- short-circuited Mo(110)/Pca2_1-Hf0.5Zr0.5O2(001)/Mo(110) heterostructure, 8 cation planes thick, ordered alloy, bcc Mo strained to fit the film, abrupt single-domain model, polarization counted from cubic fluorite, with 1/2 O added and 1/2 H added for each outermost cation at its top interface, polarized away from the top interface, planes counted from the interface that the polarization points away from: r2SCAN+rVV10 (remark: not checked against measurements) local density of states at the Fermi energy in cation plane 7 0.0078 per eV per cation, local density of states at the Fermi energy in cation plane 8 0.16 per eV per cation